CuCrP2S6 (P21/c) by r2SCAN+rVV10 => hole mass along the b-axis 1.2 m0, m*h,a 2.0 m0, effective mass of holes along c* 32 m0
MnWF6 (R-3) by r2SCAN+U shifted to the HSE06 gap => computed optical absorption onset relative to Eg 0.15 eV, direct absorption edge (α = 10 μm⁻¹) 4.93 eV, direct optical absorption coefficient α at λ = 589 nm 0.00 per μm, maximum theoretical PV efficiency for a 0.5-micrometer-thick absorber (direct absorption only) 1.8 %